Calculated properties

## Ta + S dissociation channel of the isolated TaS molecule
B2GP-PLYP-D3(BJ)//ωB97X-D3(BJ) results
remark: not checked against measurements; includes a large, rough spin-orbit shift; a ground state's spin is unsure; an atom's spin-orbit lowering may be too small
bond strength (BDE, 0 K): 5.56 eV

## Al(CH3)2Cl + Si2H6 → Al(SiH3)(CH3)2 + SiH3Cl silylation transition state in the gas phase, reaction path with 2S+1 = 1
ωB97X-D3(BJ) results
Al···Cl separation in the bond undergoing cleavage: 2.27 Å
order of the breaking aluminum-chlorine bond from Mayer analysis: 0.65
breaking-bond distance r(Si–Si): 2.68 Å
MBO of the breaking Si–Si bond: 0.58
incipient Al–Si bond distance: 2.55 Å
MBO of the forming Al–Si bond: 0.46

## amorphous InGaZnO_x (In/Ga/Zn molar ratio 2/1/1), In atom (bonded to 6 O; 3.68 Å from the defect) at an O vacancy (charge +2; the missing O was bonded to 2 In and 2 Zn; nearest metals Zn at 2.2 Å, Zn at 2.4 Å, In at 2.5 Å, In at 2.7 Å and Ga at 2.9 Å)
LAK on r2SCAN geometries results
remark: such values missed their lab check, which had only other elements; a learned potential made the glass; includes a lasting rearrangement of the glass; the sign means little, as η is near 1
C_Q(¹¹⁵In): -138 MHz

## gas-phase dissociative electron attachment e⁻ + SnH3Me → SnH3⁻ + CH3
PBE0-D3(BJ)//ωB97X-D3(BJ) results
remark: not checked against measurements
thermochemical threshold at 0 K: 1.01 eV